Calculated properties

hexagonal Bi3GaAg3Sc (P6_3/mmc)
functional: r2SCAN+rVV10
net magnetic moment: 0.00 μB/atom

orthorhombic RhMnLaO4 (Pnma)
functional: r2SCAN+U
formation energy: -2.23 eV/atom

CaTcO3 (Pnma)
functional: r2SCAN
formation energy: -2.43 eV/atom

orthorhombic Ge2S4F (Cmcm)
functional: r2SCAN+rVV10
net magnetic moment: 0.00 μB/atom

triclinic PtSeO5 (P-1)
functional: r2SCAN+rVV10
density: 6.48 g/cm³
energy above competing phases: 73 meV/atom
cohesive energy: 3.86 eV/atom

orthorhombic AlInAs2 (Pna2_1)
functional: r2SCAN
volume: 25.4 Å³/atom

cubic K2GeH6 (Fm-3m)
functional: r2SCAN
computed band gap: 1.36 eV

rhombohedral Al4Co3 (R-3m)
functional: r2SCAN
remark: the magnetic order is undecided
largest atomic moment: 0.51 μB
magnetisation: 0.00 T
size of the spin polarisation at Fermi level: 0.00 %
lead of parallel spins over the best other order: -1 meV per magnetic atom

monoclinic SnNiLa2S6 (P2_1/c)
functional: r2SCAN+rVV10
computed band gap: 0.89 eV

monoclinic Zr2InCd2Na5O10 (C2)
functional: HSE06
formation energy: -2.10 eV/atom

hexagonal CaSr4Si2 (P6_3/mmc)
functional: r2SCAN
largest atomic moment: 0.09 μB
magnetisation: 0.00 T
size of the spin polarisation at Fermi level: 0.00 %

La3InO6 (R-3)
functional: the RPA on the volume (on r2SCAN's orbitals)
volume by the RPA: 16.86 Å³ per atom